Calculated properties

Compound, Space group, Functional, Magnetization M [μ_B/atom]
Ga₂ZnCoBa, No. 123, r2SCAN, 0.17
Pu₂ULaO₈, No. 47, r2SCAN+U, 0.00
Sn₁₂Co₄Y, No. 204, r2SCAN, 0.00
SrCoWO6, C2, r2SCAN+U, 0.00
Au₂PtNi, No. 99, r2SCAN, 0.00
SrCa3Mn3TiO12, Amm2, r2SCAN+U, 0.00
CaLaCu2O5, P4/mmm, r2SCAN, 0.00
NiK₂I₄, No. 2, r2SCAN+U+rVV10, 0.00
Ni₃FeCa₂Ge₄, No. 115, r2SCAN, 0.00
NpMgCsTe₃, No. 63, r2SCAN+rVV10, 0.67
Y₄La, No. 87, r2SCAN, 0.00
sarcopside-type cobalt(II) phosphate, -, r2SCAN+U, 0.23
Ru₈Zn₂Bi₆O₂₇, No. 5, r2SCAN, 0.00
HfGd₂N₃, No. 164, r2SCAN, 0.00
Mn₇Sb₁₀O₁₈Br₈, No. 2, r2SCAN+U+rVV10, 0.00
Sn₄Mg₄La₃, No. 71, r2SCAN, 0.06
AuPd₂La₅, No. 140, r2SCAN, 0.18
PdFeBi₂O₆, No. 14, r2SCAN+U, 0.00
Nb6VSn, Pm-3, r2SCAN, 0.09
TlMnBr6, C2/m, r2SCAN+U+rVV10, 0.00
RhNi₄Fe, No. 191, r2SCAN, 1.15
PtPd₄Fe₂, No. 71, r2SCAN, 0.00
EuAl2Si2O8, P-3, r2SCAN, 0.54
Cs3Co2Cl8, R-3m, r2SCAN+U+rVV10, 0.00
Pt₃Co₂Cr, No. 65, r2SCAN, 0.78
RbSr2RuO5, Immm, r2SCAN, 0.00
Zn₅CoZr, No. 123, r2SCAN, 0.00
Mg14CrCu, P-6m2, r2SCAN, 0.00
GaCuMn₄C₂, No. 187, r2SCAN, 0.00
Co₃Ti₅, No. 123, r2SCAN, 0.24
Sr2FeO3, Immm, r2SCAN+U, 0.00
NpInCsCl₆, No. 149, r2SCAN+rVV10, 0.33